DFT results

| Crystal | System | Functional | Remark | Mole fraction (at the temperature where the vapor pressure is 1 Torr) |
|---|---|---|---|---|
| gaseous Al2(C4H11OSi)2(CH2SiMe3)4 in the saturated vapor over solid Al2(C4H11OSi)2(CH2SiMe3)4 (C4H11OSi has SMILES C[Si](C)(C)C[O-], CH2SiMe3 has SMILES C[Si](C)(C)[CH2-]) | molecular solid, space group: P-1, formula units per primitive cell: 2, packing: hypothetical, from the Ga analog | r2SCAN+rVV10//rev-vdW-DF2 | the same calculation in rev-vdW-DF2 missed its lab check on differences between like compounds; melting and decomposition are ignored | 1 |
| gaseous BaC18H38N8 in the saturated vapor over solid Ba2(C9H19N4)4 (C9H19N4 has SMILES CC(=CC(C)=NN(C)C)[N-]N(C)C) | P-1 phase, molecular solid, 1 formula unit in each primitive cell | rev-vdW-DF2 | this method missed its lab check on differences between like compounds; melting and decomposition are ignored; this method overstates metal-organics' vapor pressures, on average over tenfold; a very soft mode may overstate the entropy and pressure; this functional's sublimation energies depend on the pseudopotentials | 1 |
| gaseous GaC12H26NO3 in the saturated vapor over solid Ga2(C11H23NO3)2(Me)2 (C11H23NO3 has SMILES COCCN(CC(C)(C)[O-])CC(C)(C)[O-]) | molecular crystal, SG P-1, 1 f.u./primitive cell, hypothetical structure modeled on the Al analog | r2SCAN+rVV10//rev-vdW-DF2 | the same calculation in rev-vdW-DF2 missed its lab check on differences between like compounds; melting and decomposition are ignored | 0.51 |
| gaseous CdBr2 in the saturated vapor over solid CdBr2 | layered structure, space group R-3m, 1 formula unit per primitive cell | r2SCAN-D4//rev-vdW-DF2 | the same calculation in rev-vdW-DF2 missed its lab check on differences between like compounds; melting and decomposition are ignored; the volume may be wrong, to judge by measurements | 0.99 |
| gaseous MoC4F6O4 in the saturated vapor over solid Mo2(O2CCF3)4 | P-1 phase, molecular solid, 1 formula unit in each primitive cell | r2SCAN-D4//rev-vdW-DF2 | the same calculation in rev-vdW-DF2 missed its lab check on differences between like compounds; melting and decomposition are ignored; this method overstates metal-organics' vapor pressures, on average over tenfold; a very soft mode may overstate the entropy and pressure | 9.5e-27 |
| gaseous Al2(C11H23NO3)2(Me)2 in the saturated vapor over solid Al2(C11H23NO3)2(Me)2 (C11H23NO3 has SMILES COCCN(CC(C)(C)[O-])CC(C)(C)[O-]) | P-1 phase, molecular solid, 1 formula unit in each primitive cell | r2SCAN+rVV10//rev-vdW-DF2 | the same calculation in rev-vdW-DF2 missed its lab check on differences between like compounds; melting and decomposition are ignored | 0.99 |
| gaseous Ga2(C3H7S)6 in the saturated vapor over solid Ga2(C3H7S)6 (C3H7S has SMILES CC(C)[S-]) | molecular crystal, space group P-1, 1 formula unit per primitive cell, hypothetical packing copied from the Al analogue, an ordered model of a disordered crystal | PBE0-D4//rev-vdW-DF2 | the same calculation in rev-vdW-DF2 missed its lab check on differences between like compounds; melting and decomposition are ignored; this method overstates metal-organics' vapor pressures, on average over tenfold | 0.97 |